When the W–Ba complex (W(Hf)–Ba(Hf)) in monoclinic hafnium(IV) oxide (charge -2, spin 1, about C1 symmetry, nucleus: Hf with 7 O at 2.04 to 2.24 Å, 3.35 Å from the atom with the most spin) is calculated with r²SCAN on HSE06 geometries, the N↑ − N↓ in the atom's Voronoi cell is 0.007 electrons.

When the etch step (*Si)(*SiH)SiF2 + HF(g) + HF(g) → (*Si)SiF3 + *SiH2 + HF(g) (HF breaking the Si-Si chain bond, with a second HF as the proton's relay; once the site has reacted with 1 HF) on H/Si(110) at a coverage of one H on every top-layer Si atom (in-plane cell area of 1.25 nm²) is calculated with HSE06-D3(BJ)//r²SCAN+rVV10 (remark: its k-points omit Γ, so the gap may be too wide; other bonds change too), the computed gap between the highest occupied and lowest unoccupied levels of the thin slab, surface states included, after the step and loss of any gaseous product is 2.45 eV, the top of the slab's occupied states relative to vacuum at the end of the step, with any evolved gas removed is -5.91 eV and the lowest unoccupied eigenvalue of the reacted slab, referenced to the vacuum level, with no gas-phase products present is -3.46 eV.

We ran r²SCAN molecular dynamics on the Se primary knock-on atom (PKA) in tungsten(IV) selenide (WSe2) (2H phase, CN = 3 (W), 150-atom supercell, T = 0 K, r2SCAN+rVV10 lattice parameters, v₀ ∥ [0.8 -1 0.2 -0.14], 60° from a bond axis, miss distance 1.5 Å to the Se atom 3.0 Å ahead) (remark: not checked against measurements; may be off, as a trajectory didn't conserve energy well; from the kinematics of one head-on collision with a free atom) and found that its lowest H ion impact energy that can deliver the threshold recoil for any residual damage is 301 eV, its lowest He ion impact energy that can deliver the threshold recoil for any residual damage is 81.7 eV, its lowest B ion impact energy that can deliver the threshold recoil for any residual damage is 35.4 eV, its lowest F ion impact energy that can deliver the threshold recoil for any residual damage is 24.0 eV, its lowest Ar ion impact energy that can deliver the threshold recoil for any residual damage is 16.8 eV and its lowest As ion impact energy that can deliver the threshold recoil for any residual damage is 15.0 eV.

We ran GGA-PBEsol on the Mg_n cluster (n = 2) on a 4H-SiC(0001) slab with all top Si atoms singly H-terminated (lowest-energy geometry found, no chemical reaction with the support) (remark: the same calculation in r2SCAN+rVV10 missed its lab check) and found that its −E_form per atom of the adsorbed cluster, relative to isolated adatoms (positive = stable) is 0.11 eV, its detachment energy of one atom to an isolated adatom is 0.22 eV, its formation energy per atom relative to the bulk metal is 1.55 eV and its per-atom atomization energy of the supported cluster, to free atoms and the bare surface is 0.17 eV.

When a surface Zn atom (bonded to 3 O, and to O of the adsorbate; 1.3 Å below the adsorbate-free surface's top heavy atom; one of 2 alike) beside intact adsorbed CO2 on ZnO(0001) (wurtzite, hydroxylated, 5.6 bridging OH/nm²) (θ = 0.92 nm⁻²) is calculated with r²SCAN+rVV10 (remark: the slab has an unscreened polarization field; a bond of the surface opens), the minimum Zn–O bond length is 1.93 angstrom, the length of the longest zinc–oxygen bond is 1.99 angstrom and the interatomic distance of the Zn-O bond (substrate to adsorbate) is 2.00 angstrom.

When an ordered monolayer of the alcohol C10H5F17O (R-OH → RO* + ½ H2, R = 1H,1H,2H,2H-perfluorodecyl) on pristine (111) facet of Ir (2.62 molecules/nm², 1 per cell) is calculated with optB88-vdW on rev-vdW-DF2 geometries (remark: this kind of calculation missed its lab check; such changes were mostly too negative; noisy by about 0.05 eV), the change in work function after coating (Δφ) is -0.28 eV.

When a C atom (bonded to H and 2 N; C-N 1.31 to 1.36 Å) of intact adsorbed 1,2,4-triazole on amorphous SiO2 with 4.1 F atoms/nm² (θ = 0.69 nm⁻²) is calculated with PBEsol ΔSCF on r²SCAN+rVV10 geometries (remark: not checked against measurements; one small patch, and a learned potential made the glass; the surface is metastable, as it has a lower form), the core-level C 1s binding-energy shift (relative to C bonded to H and 2 N in gaseous triazole, 1.32 and 1.36 Å from its heavy neighbours) is 0.98 eV.

We ran r²SCAN+rVV10//rev-vdW-DF2 on the reaction Ru(tmm)(CO)3* → Ru(tmm)(CO)2* + CO* on Al-terminated RuAl(100) precovered with 14.9 Al per nm² (1.61 nm² cell, tmm: trimethylenemethane) (remark: the same calculation in rev-vdW-DF2 missed its lab check on clean surfaces' barriers; the surface itself rearranges; an adsorbed state may be short-lived; the saddle has no imaginary mode on a rigid slab; the layer is metastable) and found that its reaction barrier measured from the adsorbed reactant is 0.09 eV.